Calculated properties

Calculations on a substitutional gold impurity at the carbon site in 4H-silicon carbide (4H structure, h site of the C sublattice, defect charge +3, 1 × 10^20 defects per cm³, scattering by free carriers omitted) with r2SCAN + T-matrix and Boltzmann transport (remark: this method missed its lab check on dopants that give free carriers; the defect's scattering is probably a little low) yield a mean phonon-defect scattering rate (2 THz) of 73 ns⁻¹, a mean phonon-defect scattering rate (3 THz) of 62 ns⁻¹, a mean phonon-defect scattering rate (4 THz) of 25 ns⁻¹, a mean phonon-defect scattering rate (6 THz) of 37 ns⁻¹, a mean phonon-defect scattering rate (8 THz) of 110 ns⁻¹ and a mean phonon-defect scattering rate (12 THz) of 140 ns⁻¹.